Calculated properties

CuC2NH2Br [P-1], (010) in-plane biaxial strain of +1.2% | HSE06+D3(BJ) (remark: without LO-TO splitting) | maximum zone-center phonon frequency (no LO-TO splitting): 3224 cm⁻¹